First-principles data

## aqueous half-reaction [Cu(SO4)2(H2O)4]²⁻ + e⁻ ⇌ [Cu(SO4)2]³⁻ + 4 H2O, ligand, in any protonation state: sulfate
PBE0-D3(BJ)/SMD//B3LYP-D4 with no outer waters and a literature proton hydration energy results
remark: the same calculation in ωB97M-V/SMD missed its lab check; the method's mean absolute error on like measurements is 0.38 V
standard-state reduction potential referenced to SHE: -0.01 V

## *NH3 → *NH2 + *H on Ru(0001) predosed with oxygen to 11.8 atoms nm⁻², surface cell area 1.02 nm²
harmonic transition-state theory on r2SCAN+rVV10//rev-vdW-DF2 results
remark: the same calculation in rev-vdW-DF2 missed its lab check on clean surfaces' barriers; any barrier to entering the layer is left out
log10 of the reactive sticking coefficient at 300 °C, neglecting site blocking by the layer: -3.5

## the gas-phase dissociation ZrCl(NH2)⁻ → ZrCl⁻ + NH2
ωB97M-V//ωB97X-D3(BJ) results
remark: not checked against measurements
0 K dissociation energy: 4.36 eV

## amorphous indium-gallium oxide (1:1 In:Ga), O atom (bonded to 3 In and 1 Ga; 2.95 Å from the defect) at interstitial H (charge -1; as H on metal; nearest metals Ga at 1.7 Å, In at 2.0 Å, Ga at 2.7 Å, In at 3.3 Å and In at 3.3 Å)
HSE06 on r2SCAN geometries results
remark: such values missed their lab check; a learned potential made the glass; usually not the lowest form at this charge
NQCC C_Q for ¹⁷O: 2.06 MHz

## gaseous ZrOF⁺, singlet, cation of: fluorooxozirconium
ωB97X-D3(BJ) results
ZPVE: 0.128 eV

## adlayer of atomic Al on Al-terminated γ-TiAl(110), surface cell area 1.37 nm²
r2SCAN+rVV10//rev-vdW-DF2 results
remark: not checked against measurements; the slab's lower magnetic state isn't used
mean energy of formation per adsorbate from Al(s) at 0.7 per nm²: 0.30 eV
mean energy of formation per adsorbate from Al(s) at 8.8 per nm²: -0.11 eV
mean energy of formation per adsorbate from Al(s) at 11.0 per nm²: -0.13 eV
mean energy of formation per adsorbate from Al(s) at 17.5 per nm²: -0.12 eV

## substrate-free Hf0.5Zr0.5O2 film 8 cation layers thick, cut parallel to the (110) plane of the monoclinic P21/c crystal, 38 Å² in-plane cell with alternate Hf and Zr layers, 3 O removed and 3 NH substituted at each of the two surfaces
r2SCAN+rVV10 results
remark: not checked against measurements
⟨d_bond⟩ in cation layer 1 from the surface (both faces averaged): 2.092 angstrom
⟨d_bond⟩ in cation layer 2 from the surface (both faces averaged): 2.165 angstrom
⟨d_bond⟩ in cation layer 3 from the surface (both faces averaged): 2.139 angstrom
⟨d_bond⟩ in cation layer 4 from the surface (both faces averaged): 2.133 angstrom

## BCl3 adsorbed on the clean NiAl(110) surface, molecular adsorbate, areal density 1.08 nm⁻²
r2SCAN+rVV10 results
deformation energy of the surface: 0.15 eV
E(adsorbate in adsorbed geometry) − E(relaxed free adsorbate): 2.83 eV
adsorbate-slab interaction energy, excluding deformation energies: -3.65 eV
ΔEc,nl on adsorption (nonlocal dispersion term): -0.40 eV
ZPE change on adsorption: -0.02 eV
ω_max of the adsorbate (harmonic): 703 cm⁻¹

## c-In2O3, Mg interstitial, defects of charge +2, ignoring scattering from mobile carriers
HSE06 (partly with r2SCAN force constants) + T-matrix and Boltzmann transport results
remark: the same calculation in r2SCAN missed its lab check on dopants that give free carriers; the defect's scattering is probably a little low
κL at 300 K with 1 × 10¹⁷ defects/cm³: 12.8 W/m·K
κ_lat(300 K) at a defect concentration of 1×10¹⁸ cm⁻³: 12.7 W/m·K
300 K lattice thermal conductivity at a defect density of 1E19 cm-3: 12.5 W/m·K
lattice thermal conductivity κL (300 K, 1e20 defects/cm³): 10.9 W/m·K
lattice thermal conductivity at 300 K for a defect concentration of 1 × 10²¹ cm⁻³: 7.11 W/m·K

## bare α-Al2O3(0001), surface O atom (bonded to 2 Al, and to C of the adsorbate; 0.5 Å above the adsorbate-free surface's top heavy atom) beside reacted CF2 (split into CF (on Al and O) and F (on Al)), coverage 0.73 per nm²
r2SCAN on r2SCAN+rVV10 geometries results
remark: other products may be lower
O Bader charge (ground state): -1.41 e
Q_Bader of O (final state, incl. core-hole charge): -0.83 e

## La-doped m-ZrO2 (P21/c), 6.25 cat% La, with 1.56% compensating O vacancies, on a (111) polar-phase template at 0% epitaxial strain, in its own energetically favored orientation, one Zr30La2O63 quasirandom configuration
DFT-PBEsol results
remark: not checked against measurements
orientationally averaged static dielectric constant, clamped cell: 23.1
static κ normal to the film at fixed strain, with the long axis about 55° and the 2-fold axis about 55° off the film normal and the normal in the obtuse angle: 24.8
one third of the trace of the optical dielectric tensor: 5.50
lowest principal clamped static permittivity ε^S: 21.2
intermediate principal component of the static permittivity tensor (clamped): 22.8
largest principal static dielectric constant at fixed strain: 25.4

## TaN [No. 187], WC prototype, tensile loading in the [2-1-10] direction at fixed hydrostatic pressure P = 8 GPa, other stresses relaxed, stress and strain referenced to equilibrium at P
DFT-r2SCAN results
interatomic distance of the most elongated Ta-N neighbor pair at 0% strain in tension: 2.210 angstrom
interatomic distance of the most elongated Ta-N neighbor pair at 1% strain in tension: 2.217 angstrom
interatomic distance of the most elongated Ta-N neighbor pair at 2.5% strain in tension: 2.227 angstrom
interatomic distance of the most elongated Ta-N neighbor pair at 5% strain in tension: 2.246 angstrom
interatomic distance of the most elongated Ta-N neighbor pair at 7.5% strain in tension: 2.264 angstrom
interatomic distance of the most elongated Ta-N neighbor pair at 10% strain in tension: 2.283 angstrom

## N2O on AlN(0001) terminated by a 3:1 mix of NH2 and NH3 on the top Al atoms, molecular adsorbate, areal density 1.00 nm⁻²
RPBE-D3//r2SCAN+rVV10 results
remark: not checked against measurements; the slab has an unscreened polarization field
ΔE_ads (negative means binding): -0.19 eV

## tetragonal Zn3P2
rev-vdW-DF2 results
ω_max (no LO–TO splitting): 351 cm⁻¹
E_ZPE: 0.032 eV atom⁻¹
molar vibrational entropy at 298 K (per mole of formula units): 187.1 J/(mol K)

## Ta [No. 229], fully relaxed (112)[11-1] shear deformation
DFT-PBEsol results
true shear stress at a shear strain of 35%: 14.2 GPa
true shear stress at a shear strain of 38.5%: 14.7 GPa
true shear stress at a shear strain of 42%: 14.8 GPa
true shear stress at a shear strain of 45.5%: 14.5 GPa

## amorphous HfO2 with 6.7 OH/nm², reaction O-H* + HfCp2Me2 → O-Hf(C5H5)2Me* + CH4 (HfCp2Me2 = bis(cyclopentadienyl)dimethylhafnium) at a full inhibitor layer of aniline (bound by aniline + OH* → C6H6N* + H2O; 4.2 per nm²), less one molecule per cell,, surface cell area 1.19 nm², p = 10 Pa
transition-state theory on r2SCAN+rVV10 results
remark: not checked against measurements; a surface atom is drawn up, over an unknown barrier; one patch of a glass that a learned potential made; with estimated vibrations
base-10 logarithm of the per-site net rate in s⁻¹ at 150 °C, assuming no competing reactions: -19.0
base-10 logarithm of the per-site net rate in s⁻¹ at 250 °C, assuming no competing reactions: -15.9
base-10 logarithm of the per-site net rate in s⁻¹ at 350 °C, assuming no competing reactions: -13.7

## breakdown of CHOH already adsorbed on copper (111) into CH* and OH*
harmonic transition-state theory on optB88-vdW//rev-vdW-DF2 results
remark: the same calculation in rev-vdW-DF2 missed its lab check on barriers
log10(kf/s⁻¹) at 200 °C: 3.1
log10(kf/s⁻¹) at 300 °C: 4.8
log10(kf/s⁻¹) at 400 °C: 5.9
log10(k_rev/s⁻¹) at 300 °C, per site at unit coverages: 3.5

## α-quartz SiO2 [P3221], C on O's site next to C on Si's site, charge +1, spin 1/2, about C1 symmetry, nucleus: O with 1 C at 1.28 Å and 1 Si at 1.71 Å, 2.41 Å from the atom with the most spin
DFT-HSE06 results
smallest-magnitude principal value of the ¹⁷O hyperfine tensor: 1.24 MHz
oxygen-17 hyperfine interaction tensor eigenvalue with the middle absolute value: 3.00 MHz
¹⁷O A-tensor eigenvalue of largest magnitude: -26.3 MHz
A_iso^core(¹⁷O): 6.87 MHz

## hexagonal La2O3 [No. 164], C dopant on a La site, charge +3, spin 1, about C1 symmetry, nucleus: O with 4 La at 2.34 to 2.43 Å, 6.4 Å from the atom with the most spin
r2SCAN on HSE06 geometries results
remark: a lower, rearranged state exists; not fully relaxed
CQ(¹⁷O): -0.89 MHz
integrated spin magnetization in the atom's Voronoi volume: 0.045 electrons

## an interstitial O2 molecule in amorphous In-Ga-Zn oxide (In:Ga:Zn = 5:1:3), at a site beside a void where it rests at charge 0 as a triplet O2 molecule, with O bonded to Zn at 2.40 Å, In at 2.62 Å, and O bonded to no metal
DD-PBE0 results
remark: a learned potential made the glass; not checked against measurements, and a related check on crystals missed; one site in one model
effective correlation energy U_eff: 0.10 eV

## orthorhombic Pca2_1 Hf0.5Zr0.5O2 with Y and Ti on 6.25% and 3.12% of the cation sites and compensating V_O on 1.56% of the O sites, zero stress, single Zr15Hf14Y2TiO63 SQS, homogeneous polarization switching via the tetragonal phase
r2SCAN+rVV10 results
remark: this method missed its lab check; real films switch at far lower fields
intrinsic switching field from the maximum slope of the energy path, forward: 9.7 MV/cm
intrinsic coercive field from the maximum slope of the switching path, backward: 10.2 MV/cm

## zircon-type ZrSiO4, F_i migration, path: the lowest for long-range travel along one line, charge -1
DFT-PBEsol results
remark: not checked against measurements
barrier height for migration: 0.03 eV

## VAl3 [No. 139], (213) slab, outer planes as cut: Al/V/Al/Al at depths of 0.0/0.4/0.7/1.1 Å, axes: 3.8 × 3.8 × 8.3 Å
optB88-vdW//rev-vdW-DF2 results
remark: not checked against measurements
workfunction: 4.40 eV

## reaction Ir(C2H4)2(Cp)* → Ir(cyclo[CCHCHCHCH])(C2H4)2* + H* on Ir(111)
RPBE//rev-vdW-DF2 results
remark: this method puts whole depositions too far uphill
reaction energy for separately adsorbed reactants and products: -1.62 eV

## bulk GaAs (F-43m) in which Mg substitutes for 6.25% of the Ga (N_Mg = 1.4×10²¹ cm⁻³), periodically repeated neutral dopants, lattice constants fixed at the undoped r2SCAN values, no SOC
DFT-r2SCAN results
remark: the same calculation in HSE06 missed its lab check
calculated host band gap change from the same number of free holes alone (jellium countercharge, no dopant atoms): 0.012 eV
blue shift of the absorption edge of the undoped host at the same hole concentration in jellium: 0.650 eV
optical effective mass of the undoped host with the same number of holes in a jellium background: 0.439 m_e
unscreened plasma energy Ep of the host crystal with the same hole density compensated by jellium instead of dopant ions: 2.08 eV

## reaction Al(iPr-amd)Cl2* → Al(iPr-amd)Cl* + Cl* on Al-terminated θ-CuAl2(001), iPr-amd: N,N'-diisopropylacetamidinate
optB88-vdW//rev-vdW-DF2 results
remark: the same calculation in rev-vdW-DF2 missed its lab check
Ea from the adsorbed reactant: 0.27 eV
saddle-point energy with respect to the gaseous reactant: -1.11 eV

## amorphous gallium-zinc oxide (1:2 Ga:Zn), O atom (bonded to 2 Ga and 2 Zn; 3.01 Å from the defect) at an O vacancy holding two H (charge +2; as one H on metal and a hydroxyl; the missing O was bonded to 2 Ga and 1 Zn; nearest metals Ga at 1.8 Å, Ga at 1.9 Å, Zn at 2.3 Å, Zn at 2.7 Å and Zn at 3.6 Å)
DFT-r2SCAN results
remark: not checked against measurements; a learned potential made the glass; without the cell's charged background, about 0.2 eV higher per unit of positive charge; with the core hole its sign may differ
O 1s binding energy shift in the initial-state approximation, relative to the O mean in the pristine film: 0.53 eV
ΔEB(O 1s, initial state) with respect to the same site in the defect-free cell: 0.32 eV

## Pd2Al3 [P-3m1], off-center N on Pd's site
DFT-r2SCAN results
point-defect relaxation volume from a 180-site supercell calculation: -3.2 Å^3
separation between the defect atom and its nearest Al neighbour: 1.85 angstrom
N defect-atom offset from the site center, Δr: 1.30 angstrom
Bader charge on the N point-defect atom: -2.51 e

## gas-phase reaction Si2H6 + HF → SiH3F + SiH4
transition-state theory on ωB97M(2)//PBE0-D3(BJ) results
remark: not checked against measurements; the barrier from the reactants' complex may be much higher
log10 k_eff (s⁻¹) per molecule at 100 Pa co-reactant pressure and 200 °C: -13.2
log10 k_eff (s⁻¹) per molecule at 100 Pa co-reactant pressure and 300 °C: -10.3
log10 k_eff (s⁻¹) per molecule at 100 Pa co-reactant pressure and 400 °C: -8.2

## clean GaN(0001)-2×2 with Ga adatoms, strained by −3.0% in its plane, neutral Al atom on Ga's site, 0.99 nm² cell
HSE06-D3(BJ)//r2SCAN+rVV10 results
remark: r2SCAN+rVV10 missed its lab check
segregation energy from the fifth atomic layer to an adatom's place (negative if favourable): 2.35 eV
segregation energy from the fifth atomic layer to the top atomic layer (a site that bears an adatom) (negative if favourable): 0.62 eV
segregation energy from the fifth atomic layer to the top atomic layer (a threefold site) (negative if favourable): 0.37 eV
relative energy of the impurity in the third vs. the fifth atomic layer (negative if the third is more stable): -0.08 eV

## bond scission in Mo(NH3)Cl5* to give MoCl5* and NH3* on a β-Mo2N(001) slab terminated by Mo and N atoms
optB88-vdW//rev-vdW-DF2 results
remark: this method puts whole depositions too far uphill; the program warned about an electronic state
reaction energy for separately adsorbed reactants and products: -1.79 eV

## the aqueous equilibrium [CeCl(H2O)7]²⁺ + Cl⁻ ⇌ [CeCl2(H2O)7]⁺
LC-ωPBE-D3(BJ)/SMD//B3LYP-D4 with no outer waters results
remark: the same calculation in ωB97M-V/SMD missed its lab check; the method's mean absolute error on like measurements is 8.8 log units
log10 of the complex formation constant at 25 °C: 3.3